Calculated properties

V2Ir3Al [P4/mmm, no. 123], Sn_{Al} defect, on 1 of 4 sublattice sites by optB88-vdW => density of electronic states g(E) within roughly 0.4 eV on either side of the Fermi level 0.802 states/eV per atom